{"formula": "tetragonal Cu2 F8 Gd1 Na1", "sg": "I422, tetragonal", "xc": "r2SCAN+U", "net magnetic moment [μB/atom]": 0.42}